Simulation summary

monoclinic sodium nickelate, temperature: 300, grain: 20 / Boltzmann equation in r2SCAN+U (remark: without scattering by spins) / r2SCAN+U BTE lattice thermal conductivity κ<sub>lat</sub> at 300 K, averaged over x, y and z 17.06 W m⁻¹ K⁻¹ / smallest principal value of the lattice thermal conductivity tensor at 300 K from the Boltzmann transport equation with r²SCAN+U 8.31 W m⁻¹ K⁻¹ / r2SCAN+U Boltzmann-transport phonon thermal conductivity anisotropy factor (highest/lowest direction) at T = 300 K 3.57 / average lattice thermal conductivity at 300 K for a grain size of 20 nm (r2SCAN+U) 8.52 W m⁻¹ K⁻¹